Calculated properties

MnNiSn (F-43m), (110) surface, 10.2 Å film by GGA-PBEsol (remark: doubtful) -> spin polarization near the Fermi level -6.64 %